Calculated properties

Ca2NiRhGe2 (space group P-4m2)
functional: r²SCAN
calculated bandgap energy: 0.00 eV

Sc2TiNi2 (space group Immm)
functional: r²SCAN
ω_p: 3.02 eV
RMS Fermi velocity: 2.52 ×10⁵ m/s
λ × ρ_0: 14.6 ×10⁻¹⁶ Ω m²
smallest principal plasma frequency: 2.94 eV
ω_p,max: 3.12 eV
product of bulk resistivity and mean free path (ρ_0λ) along the optimal axis: 13.1 ×10⁻¹⁶ Ω m²

Pr2Cu2Cd (space group C2/m)
functional: r²SCAN
smallest copper–copper separation d_min: 2.52 Å
Cu–Cd nearest-neighbor distance: 2.97 Å
Pr–Cu nearest-neighbor distance: 3.03 Å

Eu3S2F4 (space group I4/mmm)
functional: HSE
calculated band gap in one spin channel: 3.26 eV

Y4BiSbSe2 (space group P2/m)
functional: r²SCAN+rVV10
bismuth electric field gradient (V_zz): 4.25 ×10²¹ V/m²
η_Q(Bi): 0.11
unsigned quadrupole coupling constant (QCC) of Bi: 43.4 MHz
max. NQR freq. (Bi): 7.22 MHz
antimony electric field gradient (V_zz): 2.31 ×10²¹ V/m²
η_Q(Sb): 0.03

RhSnS (space group P21/c)
functional: r²SCAN
46 component of the elastic stiffness tensor in Voigt notation: -18.3 GPa

Ba2PtSnO6 (space group R-3m)
functional: r²SCAN shifted to the HSE06 gap
n(E ⊥ c) at 589 nm: 2.21
c-axis refractive index at 589 nm: 2.36

Nb4MoRu (space group P4/mmm)
functional: r²SCAN
optical reflectivity R at 450 nm: 61 %
optical reflectivity R at 550 nm: 62 %
optical reflectivity R at 633 nm: 62 %
optical reflectivity R at 650 nm: 62 %

Mg6PdSb2 (space group P-62m)
functional: r²SCAN
DOS at the Fermi level: 0.44 per eV per atom

Gd3GaS6 (space group Cmc21)
functional: r²SCAN
E(VB) − E(VB−1) in the spin channel of the valence-band maximum: 0.01 eV

Ca2Sc3S6 (space group C2/m)
functional: r²SCAN
Ca-3d N(E_F) per eV per Ca atom: 0.21
Sc-3d N(E_F) per eV per Sc atom: 0.80
S-3p N(E_F) per eV per S atom: 0.039

ScHfPTe (space group R3m)
functional: r²SCAN
density of states at the Fermi energy including spin-orbit interaction: 0.12 per eV per atom